r²SCAN predicts that BiRhSc [No. 216] has a modulus of rigidity (G) of 36 GPa and an E of 98 GPa. r²SCAN predicts that SnIr5Gd2Si2 [No. 127] has a modulus of rigidity (G) of 87 GPa and an E of 227 GPa. r²SCAN gives AcCuSn [I41md] a modulus of rigidity (G) of 27.1 GPa and an E of 71.5 GPa. r2SCAN+rVV10 gives CdPoO3 [No. 148] a modulus of rigidity (G) of 33 GPa and an E of 87 GPa. PBE predicts that ReTaSc2C4 [No. 71] has a modulus of rigidity (G) of 142.2 GPa and an E of 352 GPa. r2SCAN+rVV10 gives Tl2HgSnSe4 [I-42m] a modulus of rigidity (G) of 15 GPa and an E of 38 GPa. PBE predicts that Mg2Pd [Fm-3m] has a modulus of rigidity (G) of 20 GPa and an E of 53 GPa. r²SCAN gives CoVTiB2 [No. 65] a modulus of rigidity (G) of 185 GPa and an E of 440 GPa. PBE predicts that NaCl-type CeS has a modulus of rigidity (G) of 52 GPa and an E of 130 GPa. r²SCAN predicts that LaKCs2F6 [No. 225] has a modulus of rigidity (G) of 14 GPa and an E of 37 GPa. r²SCAN gives GaCrVC [No. 186] a modulus of rigidity (G) of 119 GPa and an E of 285 GPa. r²SCAN predicts that SnBaF6 [No. 148] has a modulus of rigidity (G) of 26 GPa and an E of 65 GPa. r²SCAN predicts that VCrNi2Si2 [P21/m] has a modulus of rigidity (G) of 105 GPa and an E of 263 GPa. r2SCAN+rVV10 gives BaSi2O2N2 [No. 36] a modulus of rigidity (G) of 50.2 GPa and an E of 131 GPa. PBE gives zircon-type CrDyO4 a modulus of rigidity (G) of 46 GPa and an E of 124 GPa. r²SCAN predicts that SnCuTi [No. 194] has a modulus of rigidity (G) of 60 GPa and an E of 155 GPa. r²SCAN predicts that Gd2Ag2Cd [P4/mbm] has a modulus of rigidity (G) of 23 GPa and an E of 62 GPa. PBE predicts that Nb3Na2B12 [No. 12] has a modulus of rigidity (G) of 126 GPa and an E of 298 GPa. PBE gives RuTa3B4 [No. 71] a modulus of rigidity (G) of 153 GPa and an E of 385 GPa. r²SCAN gives HfRhSn [P-62m] a modulus of rigidity (G) of 60 GPa and an E of 159 GPa. r²SCAN predicts that L12 TiCo3 [Pm-3m] has a modulus of rigidity (G) of 63 GPa and an E of 172 GPa. PBE gives ZrSiTe [No. 129] a modulus of rigidity (G) of 28 GPa and an E of 64 GPa. r²SCAN gives Cr3Al2Fe3O12 [No. 146] a modulus of rigidity (G) of 111 GPa and an E of 288 GPa. r²SCAN predicts that Al2Ni3 [No. 166] has a modulus of rigidity (G) of 62 GPa and an E of 168 GPa.